SnSSe (Se-Sn-S from the bottom) on SnSe2 bilayer as its top layer slides from the AbC AcB into the AbC BaC stacking, site order bottom to top, uppercase = anion, coherently strained layers by DFT (LDA) (remark: not checked against measurements) => peak interlayer shear stress (out of AbC AcB stacking) 615 MPa